DFT results

Crystal; Symmetry; Functional; Absorption of a small sphere in water (400 to 700 nm) [μm²/μm³]; Absorption of a small sphere in water (700 to 1350 nm) [μm²/μm³]
AlLa3Ru; P-1, #2; r2SCAN meta-GGA; 15; 4.7
AuTiS2; R-3m; r2SCAN meta-GGA; 16; 9.0
Sr6Pt2Ag; P-31m; r2SCAN meta-GGA; 47; 7.3
Ca2Ag2Al; Immm; r2SCAN meta-GGA; 37; 4.3
Hf3Ni2Si4; C2/m; r2SCAN meta-GGA; 13; 4.9
Co4Ge6Mg; I-42m, #121; r2SCAN meta-GGA; 8.8; 4.3
In5ScSr4; P4/mmm, #123; r2SCAN meta-GGA; 25; 7.0
La2Au4Ga3Bi; P-4m2; r2SCAN meta-GGA; 19; 5.6